| Formula | Symmetry | System | Theory | Remark | Result |
|---|---|---|---|---|---|
| cubic triniobium germanide | Pm-3m, No. 221 | - | PBEsol | doubtful | mean Fermi velocity ⟨vF⟩ 3.246 10⁵ m/s |
| trigonal WNb2 | P-3m1, No. 164 | +1% biaxial strain in the (0001) plane, other dimensions held | LDA | doubtful | mean Fermi velocity ⟨vF⟩ 4.668 10⁵ m/s |
| NiAs-type chromium monoantimonide | - | - | PBE | doubtful | mean Fermi velocity ⟨vF⟩ 4.411 10⁵ m/s |
| NiMg | Pm-3m | - | RPBE | doubtful | mean Fermi velocity ⟨vF⟩ 4.076 10⁵ m/s |
| trigonal AuNiPdGe | P3m1, No. 156 | - | PBEsol | doubtful | mean Fermi velocity ⟨vF⟩ 3.627 10⁵ m/s |
| cubic copper | Fm-3m, No. 225 | -1% biaxial strain in the (001) plane | r²SCAN | - | mean Fermi velocity ⟨vF⟩ 11.58 10⁵ m/s |
| rhombohedral ordered MnS0.5Te0.5 | R-3m, No. 166 | +2.4% uniaxial strain along [0001], other dimensions held | PBEsol | - | mean Fermi velocity ⟨vF⟩ 2.028 10⁵ m/s; highest spin magnetic moment among all atomic sites 3.775 μ_B; energy difference ΔE with respect to the unstrained lattice 2.149 meV per atom; uniaxial stress σ (positive in tension) 1.720 GPa |
| SnPb3 | P3m1 | at 1.5 GPa | r2SCAN+SOC | - | mean Fermi velocity ⟨vF⟩ 4.520 10⁵ m/s |
| orthorhombic IrAg3 | Pmm2, No. 25 | on the lattice of CoAg3 | PBE | doubtful | mean Fermi velocity ⟨vF⟩ 3.522 10⁵ m/s |
| hexagonal ordered Hf0.5Zr0.5N | P-6m2, No. 187 | - | r2SCAN+SOC | doubtful | mean Fermi velocity ⟨vF⟩ 4.674 10⁵ m/s |
| tetragonal ordered Ga0.75Al0.25 | P4/mmm, No. 123 | - | r²SCAN | doubtful | mean Fermi velocity ⟨vF⟩ 12.32 10⁵ m/s |
| CeO | Fm-3m | -1.5% biaxial strain in the (111) plane | PBE+SOC | - | mean Fermi velocity ⟨vF⟩ 1.623 10⁵ m/s |